DFT results

| Compound | Symmetry | System | Functional | Remark | Result |
|---|---|---|---|---|---|
| Ru2Al3 | I4/mmm | Co migration by the vacancy mechanism, on Al's site, paired with a vacancy of Al | RPBE on r²SCAN geometries | not checked against measurements; an upper bound; activation energies built on it missed their lab check | barrier to migration parallel to the (001) plane 0.89 eV; upper bound on the 3D migration barrier 2.87 eV; highest transition-state energy among the impurity hops, referenced to the ground-state impurity–vacancy complex 0.42 eV |
| TaB2 (tantalum diboride) | #191 | vacancy-mediated Hf diffusion, Ta-site substitutional–vacancy pair, vacancy also on the Ta site | PBEsol on r²SCAN geometries | not checked against measurements; activation energies built on it missed their lab check | barrier to migration parallel to the (001) plane 6.65 eV; upper bound on the 3D migration barrier 9.53 eV; highest transition-state energy among the impurity hops, referenced to the ground-state impurity–vacancy complex 6.65 eV |
| BN | F-43m | Cr migration by the interstitial mechanism, path: the lowest for long-range travel, charge +2 | DFT-r2SCAN | not checked against measurements | migration energy ΔEm 2.28 eV; migration volume ΔVm = ∂Em/∂P 1.7 Å³; rate of change of the diffusion barrier with equibiaxial tensile strain in the (001) plane, lowest value over orientations -92 meV/%; highest slope of migration energy vs. tensile biaxial strain in the (001) plane among hop orientations -8 meV/%; (∂Em/∂ε)_min over orientations, uniaxial stress along [110], tension positive -221 meV/%; max. dE_m/dε over orientations (uniaxial stress ∥ [110], tensile ε > 0) 128 meV/% |
| W2N (ditungsten nitride) | #141 | Cr_i diffusion | optB86b-vdW on r²SCAN geometries | not checked against measurements; the host's order may not be its lowest | migration barrier in all three dimensions 0.87 eV; dissolution energy of Cr at the rate-limiting saddle point (reference: bulk chromium) 5.96 eV |
| diffusion of the pair of substitutional As and a vacancy on Si sites along the Σ9 (221)[1-10] symmetric tilt grain boundary in diamond-cubic Si | - | charge state of the defect: 0 | DFT-HSE06 | not checked against measurements; the saddle's electronic state is unsure | diffusion barrier along [1-10] 1.49 eV; excess migration barrier over bulk for the easiest direction 0.32 eV; migration barrier in the easiest direction minus the bulk's, plus the segregation energy -0.18 eV |
| Ni2Si | Pnma | Mo migration by the vacancy mechanism, on Ni's site, paired with a vacancy of Ni, axes b < a < c | optB86b-vdW on r²SCAN geometries | not checked against measurements; activation energies built on it missed their lab check | diffusion barrier along [010] 1.78 eV; upper bound on the 3D migration barrier 2.29 eV; highest transition-state energy among the impurity hops, referenced to the ground-state impurity–vacancy complex 1.55 eV |
| CoSi2 (cobalt disilicide) | #225 | Ir_i diffusion | optB86b-vdW on r²SCAN geometries | not checked against measurements | migration barrier in all three dimensions 2.84 eV; dissolution energy of Ir at the rate-limiting saddle point (reference: bulk iridium) 2.34 eV |
| Au | Fm-3m | Ag migration by the vacancy mechanism, on Au's site, paired with a vacancy of Au | RPBE on r²SCAN geometries | not checked against measurements | migration barrier in all three dimensions 0.50 eV; highest transition-state energy among the impurity hops, referenced to the ground-state impurity–vacancy complex 0.50 eV; solute–vacancy binding energy (positive = attractive) 0.00 eV |